First-principles data

With r2SCAN+U, we obtain for the (001) face of SnVO(PO4) [P-1, triclinic] (top layer SnO, then O) a tensile surface stress averaged over directions of 0.3 N/m.
With r2SCAN meta-GGA, we obtain for a TaV2O6(100) slab [P4_2/mnm, tetragonal] (top layer 3 O, then TaV2) a tensile surface stress averaged over directions of 0.3 N/m.
Calculations on a Cu3Zn(111) slab [Pm-3m, cubic] (top layer Cu3Zn, then Cu3Zn) with r2SCAN meta-GGA yield a tensile surface stress averaged over directions of 2.3 N/m.
With r2SCAN meta-GGA, we obtain for an AgInS2(11-20) slab [R-3m, rhombohedral] (top layer AgInS2, then AgInS2) a tensile surface stress averaged over directions of -0.7 N/m.
Calculations on the (101) surface of BaIn2 [Imma] (ending in Ba over 2 In) with r2SCAN meta-GGA yield a tensile surface stress averaged over directions of 0.8 N/m.
Calculations on the (100) surface of RuO2 [P42/mnm] (ending in O over Ru) with r2SCAN meta-GGA yield a tensile surface stress averaged over directions of 1.3 N/m.
Calculations on a B1 CaS(100) slab (top layer CaS, then CaS) with r2SCAN meta-GGA yield a tensile surface stress averaged over directions of 1.1 N/m.
Calculations on an InF2(111) slab [C2/c, monoclinic] (top layer F, then F and F) with r2SCAN meta-GGA yield a tensile surface stress averaged over directions of 0.0 N/m.